DFT results

CH3CH2OH* → CH3CH2O* + H* on Rh(111) already carrying 3.0 × 10¹⁴ CH2CHCH2/cm² (1.01 nm² surface supercell) was studied in RPBE//rev-vdW-DF2 (remark: it binds differently on the clean surface), where its ΔETS relative to the clean surface (gas-phase reference for both) equals 0.33 eV.
chlorine transfer to the surface (SiCl4* → SiCl3* + Cl*) on Si-terminated Mo3Si(110) with an initial Si adatom density of 8.9 nm⁻² (1.35 nm² surface supercell) was studied in rev-vdW-DF2 (remark: this method missed its lab check on clean surfaces' barriers; the clean surface's value is doubtful; it binds differently on the clean surface), where its ΔETS relative to the clean surface (gas-phase reference for both) equals 0.79 eV.
the dissociative step H2* → 2 H* on the Ir(211) slab precovered to 2.2 hfac nm⁻² (1.82 nm² cell, hfac: hexafluoroacetylacetonate) was studied in r2SCAN+rVV10//rev-vdW-DF2 (remark: the same calculation in rev-vdW-DF2 missed its lab check on clean surfaces' barriers; the saddle is mainly another motion than the bond's breaking; the clean surface's value is doubtful; the clean surface's cell may differ in width), where its ΔETS relative to the clean surface (gas-phase reference for both) equals -0.37 eV.
Within RPBE//rev-vdW-DF2, the surface reaction HCOOH* → HCO* + OH* on the (0001) facet of Ru precovered with 1.3 1,3-CHD nm⁻² (1.59 nm² cell, chd: 1,3-cyclohexadiene) (remark: the search may have missed a lower arrangement of the layer; the clean surface's cell may differ in width) is found to have a ΔETS relative to the clean surface (gas-phase reference for both) of 0.11 eV.
the reaction Ni(tmeda)Cl2* → Ni(tmeda)Cl* + Cl* on Ni/Si-terminated NiSi(111) precovered with 3.9 I per nm² (1.54 nm² cell, tmeda: tetramethylethylenediamine) was studied in r2SCAN+rVV10//rev-vdW-DF2 (remark: the same calculation in rev-vdW-DF2 missed its lab check on clean surfaces' barriers; may be bound too weakly, as this method favours another spin; it binds differently on the clean surface), where its ΔETS relative to the clean surface (gas-phase reference for both) equals 0.92 eV.
the reaction Co(acac)2* → Co(CH3C(O)CHC(CH2)O)(acac)* + H* on Co/Si-terminated CoSi(100) precovered with 6.4 Cl per nm² (1.56 nm² cell, acac: acetylacetonate) was studied in rev-vdW-DF2 (remark: this method missed its lab check on clean surfaces' barriers; it binds differently on the clean surface), where its ΔETS relative to the clean surface (gas-phase reference for both) equals 2.49 eV.
the reaction Si2Cl6* → 2 SiCl3* on Si-terminated C54-TiSi2(111) precovered with 8.8 Si per nm² (1.36 nm² cell) was studied in r2SCAN+rVV10//rev-vdW-DF2 (remark: the same calculation in rev-vdW-DF2 missed its lab check on clean surfaces' barriers; DFT didn't follow the whole path; the clean surface's value is doubtful), where its ΔETS relative to the clean surface (gas-phase reference for both) equals 0.02 eV.
the Al(CH3)3* → Al(CH3)2* + CH3* step on a mixed Al/Rh-terminated RhAl(110) slab carrying 11.9 co-adsorbed F per nm² (1.01 nm² surface supercell) was studied in r2SCAN+rVV10//rev-vdW-DF2 (remark: the same calculation in rev-vdW-DF2 missed its lab check on clean surfaces' barriers; the layer has a lower arrangement that the search missed; the saddle has no imaginary mode on a rigid slab; the surface itself rearranges; counts from the reactant's rearranged layer; may include a further rebuilding of the surface; it binds differently on the clean surface; the clean surface's value is doubtful), where its ΔETS relative to the clean surface (gas-phase reference for both) equals -0.54 eV.
the reaction Si2H6* → 2 SiH3* on Si-terminated CoSi2(111) precovered with 0.7 iPr-dad per nm² (1.49 nm² cell, iPr-dad: 1,4-diisopropyl-1,4-diazabutadiene) was studied in RPBE//rev-vdW-DF2 (remark: the clean surface's cell may differ in width), where its ΔETS relative to the clean surface (gas-phase reference for both) equals 0.04 eV.
Within rev-vdW-DF2, the Al(CH3)3* → Al(CH3)2* + CH3* step on a mixed Al/Sc-terminated Al3Sc(111) slab carrying 7.7 co-adsorbed Br per nm² (1.16 nm² surface supercell) (remark: this method missed its lab check on clean surfaces' barriers; it binds differently on the clean surface) is found to have a ΔETS relative to the clean surface (gas-phase reference for both) of 2.08 eV.
the reaction NiCp(NO)* → Ni(NO)* + (Cp)* on Al/Ni-terminated NiAl(110) precovered with 10.7 H per nm² (0.94 nm² surface supercell) was studied in rev-vdW-DF2 (remark: this method missed its lab check on clean surfaces' barriers; the barrier may be too high, as the path starts above the reactants' lowest state; the saddle has no imaginary mode on a rigid slab; the layer rearranges into a higher form than its reference, and a lower one may exist; the clean surface was searched harder than the layer), where its ΔETS relative to the clean surface (gas-phase reference for both) equals 1.94 eV.
the reaction Cu(hfac)(cod)* → Cu(CF3C(O)CC(CF3)O)(cod)* + H* on Al-terminated θ-CuAl2(001) precovered with 3.8 CH3 per nm² (1.83 nm² cell, cod: 1,5-cyclooctadiene, hfac: hexafluoroacetylacetonate) was studied in RPBE//rev-vdW-DF2 (remark: the surface itself rearranges; the search may have missed a lower arrangement of the layer; the clean surface was searched harder than the layer; the clean surface's value is doubtful; it binds differently on the clean surface), where its ΔETS relative to the clean surface (gas-phase reference for both) equals 0.82 eV.
Within r2SCAN+rVV10//rev-vdW-DF2, the reaction Ru(Me-amd)2(CO)2* → Ru(CH3NC(CH3)NCH2)(Me-amd)(CO)2* + H* on Al-terminated RuAl(100) precovered with 14.9 Al per nm² (1.61 nm² cell, Me-amd: N,N'-dimethylacetamidinate) (remark: the same calculation in rev-vdW-DF2 missed its lab check on clean surfaces' barriers; the surface itself rearranges; the layer is metastable; it binds differently on the clean surface) is found to have a ΔETS relative to the clean surface (gas-phase reference for both) of -0.27 eV.
Si2H6(ad) → 2 SiH3(ad) on Si-terminated NiSi2(111), precovered with 15.6 Ni per nm² (1.15 nm² surface supercell) was studied in r2SCAN+rVV10//rev-vdW-DF2 (remark: the same calculation in rev-vdW-DF2 missed its lab check on clean surfaces' barriers; the surface itself rearranges; it binds differently on the clean surface), where its ΔETS relative to the clean surface (gas-phase reference for both) equals -3.50 eV.
the reaction MoBr4* + H* → MoBr3* + HBr* on Si-terminated tetragonal MoSi2(112) precovered with 7.3 H per nm² (1.24 nm² cell) was studied in optB88-vdW//rev-vdW-DF2 (remark: the same calculation in rev-vdW-DF2 missed its lab check on clean surfaces' barriers; the layer rearranges into a higher form than its reference, and a lower one may exist; only an estimate, as no saddle converged; the clean surface's value is doubtful), where its ΔETS relative to the clean surface (gas-phase reference for both) equals 1.78 eV.
the dissociation of adsorbed SiH4 into adsorbed SiH3 and H on F-precovered Mo(321) (10.8 F atoms per nm²) (1.11 nm² surface supercell) was studied in rev-vdW-DF2 (remark: this method missed its lab check on clean surfaces' barriers; the saddle has no imaginary mode on a rigid slab; the layer rearranges into a higher form than its reference, and a lower one may exist; the clean surface's value is doubtful), where its ΔETS relative to the clean surface (gas-phase reference for both) equals 1.51 eV.